First-principles data

## Be₂Li₉As₂O₂Cl₃ (I4/mmm)
SCAN results
calculated density: 2.60 g cm⁻³

## LaMnGe (P4/nmm)
r2SCAN meta-GGA results
calculated density: 6.45 g cm⁻³
cohesive energy of the solid: 4.36 eV per atom

## Sn₃TiO₅ (P2₁/c)
r2SCAN+rVV10 results
calculated density: 5.34 g cm⁻³
cohesive energy of the solid: 5.34 eV per atom

## barium diiodide (Fm3̄m)
r2SCAN meta-GGA results
calculated density: 4.51 g cm⁻³
energy above the convex hull of competing phases: 10 meV atom⁻¹
cohesive energy of the solid: 3.60 eV per atom
expt.: BaI2 (C23, Pnma): density 5.15 g/cm³; BaI2 (Pnma): cohesive energy 236.3 kcal/mol, or 3.416 eV per atom

## W₂TiB₄ (Immm)
r2SCAN meta-GGA results
calculated density: 11.41 g cm⁻³
cohesive energy of the solid: 7.17 eV per atom
electronic DOS g(EF): 0.302 per eV per atom

## BiTiO3 (Ima2)
r2SCAN+U+rVV10 results
calculated density: 7.51 g cm⁻³
energy above the convex hull of competing phases: 66 meV atom⁻¹
electronic DOS g(EF): 0.06 per eV per atom

## CaCdVO3Te (P1)
r2SCAN meta-GGA results
calculated density: 4.36 g cm⁻³
energy above the convex hull of competing phases: 61 meV atom⁻¹
cohesive energy of the solid: 4.92 eV per atom

## CrAlCuO₄ (C2/c)
r2SCAN+U results
calculated density: 5.02 g cm⁻³
energy above the convex hull of competing phases: 22 meV atom⁻¹